Crystal, Theory, Remark, Result
BH2OC(CF3)(CHC(CF3)(O)) adsorbate on Ir(100), rev-vdW-DF2, "a lower, chelated state may have been missed; some starts fell apart, so it may be short-lived", zero-point energy change on adsorption -0.22 eV; net Bader charge on the adsorbate -0.95 e; work function change on adsorption (one adsorbate per 1.86 nm²) 0.13 eV; highest harmonic wavenumber of the adsorbate 2962 cm-1
"SiH3F* on NiSi(010) (Ni/Si termination, cell with b < a < c)", rev-vdW-DF2, -, zero-point energy change on adsorption 0 eV; net Bader charge on the adsorbate -0.09 e; work function change on adsorption (one adsorbate per 1.16 nm²) 0.08 eV; highest harmonic wavenumber of the adsorbate 2172 cm-1
SiF3N(CH3)2 adsorbed on the Si/Ti-terminated Ti5Si3(0001) surface, rev-vdW-DF2, the program warned about an electronic state, zero-point energy change on adsorption 0.01 eV; net Bader charge on the adsorbate -1.13 e; work function change on adsorption (one adsorbate per 1.44 nm²) 0.04 eV; highest harmonic wavenumber of the adsorbate 3044 cm-1
cyclo[CH2CH2CH2CH2CH2CH2] adsorbed on a Mo/Si-terminated tetragonal MoSi2(110) slab, rev-vdW-DF2, -, zero-point energy change on adsorption -0.01 eV; net Bader charge on the adsorbate -0.03 e; work function change on adsorption (one adsorbate per 1.25 nm²) -0.38 eV; highest harmonic wavenumber of the adsorbate 2978 cm-1
"SiCl2I2/HfSi(210) (Si termination, lattice parameters b < c < a)", rev-vdW-DF2, "a pose with a barely broken bond is lower; some starts fell apart, so it may be short-lived", zero-point energy change on adsorption -0.01 eV; net Bader charge on the adsorbate -0.98 e; work function change on adsorption (one adsorbate per 1.07 nm²) 0.79 eV; highest harmonic wavenumber of the adsorbate 451 cm-1
CH3N(CH3)CHCH2 adsorbed on the (100) facet of NiAl with Al as the terminating layer, rev-vdW-DF2, -, zero-point energy change on adsorption 0.03 eV; net Bader charge on the adsorbate -1.53 e; work function change on adsorption (one adsorbate per 1.0 nm²) -0.75 eV; highest harmonic wavenumber of the adsorbate 3010 cm-1